CSi$_7$ (Amm2, orthorhombic), neutral C-site vacancy, 32-atom cell
functional: r2SCAN
density of states within about 0.4 eV of the Fermi energy: 0.185 states/eV per atom

PdTeSe (P3m1, trigonal), S replacing Se, 1 in 9
functional: r2SCAN+rVV10
remark: doubtful: it includes the strain energy of another functional's geometry
ΔE$_{sub}$: 0.08 eV

Al$_3$V$_3$C$_4$O$_4$ (Pm, monoclinic), F replacing O (next to 3 V), 12.5% F
functional: PBE
unit-cell edge length a: 7.543 angstrom
lattice constant b: 3.284 angstrom
unit cell dimension c: 7.859 angstrom
average distance from the impurity site to the 3 nearest atoms: 2.050 angstrom
change in average atomic volume: 0.711 %

ordered Ga$_{0.8}$Al$_{0.2}$P (1 0 0) (I$\bar{4}$, tetragonal), 13.1 Å film
functional: PBE+D3
remark: doubtful: it includes the strain energy of another functional's geometry
surface energy γ: 1.33 J m-2

Li$_2$TaNbS$_6$ (R3, rhombohedral), neutral Nb-on-Li antisite defect (site 2 of 2), 30-atom cell
functional: PBEsol
remark: doubtful
net magnetic moment of the simulation cell (spin only): 0.500 Bohr magnetons
largest atomic spin magnetic moment: 0.183 Bohr magnetons

MoSTe (P-3m1), sheet, 1 layer
functional: LDA
calculated band gap: 1.21 eV

Ti$_4$CN$_3$ (R$\bar{3}$m, rhombohedral), O replacing N (site 2 of 2), 8.33% O
functional: LDA
density of states within about 0.4 eV of the Fermi energy: 0.356 states/eV per atom

Ir4AlGa3 (Im-3m)
functional: r2SCAN+rVV10
formation energy: -0.60 eV per atom

Ta, slab cut parallel to the (110) plane, about 14 Å thick, with W for the outermost Ta
functional: PBEsol
mean nearest-neighbour (NN) spacing: 2.719 angstrom
height difference Δz between the highest and lowest atoms: 11.21 angstrom
separation between a replacement atom and the closest atom in the rest of the thin film: 2.670 angstrom

HfSnO$_4$ (Cmmm, orthorhombic), N replacing O (next to 2 Hf and 1 Sn), under -0.8% of biaxial strain in the (010) plane ({110} on the underlying tetragonal axes), 25% N
functional: PBEsol
unit-cell edge length a: 6.720 angstrom
lattice constant b: 6.872 angstrom
unit cell dimension c: 3.169 angstrom
average distance from the impurity site to the 3 nearest atoms: 2.088 angstrom
change in average atomic volume: 0.435 %

α-MoO3 (Pnma), sheet, 2 layers
functional: PBEsol
E$_{vac}$ − E$_{CBM}$: 6.56 eV
observed: MoO3 (Pnma): electron affinity 6.4 eV

MgCd$_2$Zn$_3$O$_6$ (Cm, monoclinic)
functional: PBEsol
crystal density: 5.716 g/cm^3
mean nearest-neighbour (NN) spacing: 1.995 angstrom
unit-cell edge length a: 5.749 angstrom
lattice constant b: 9.997 angstrom
unit cell dimension c: 5.795 angstrom
angle β between the conventional lattice vectors a and c: 109.2 deg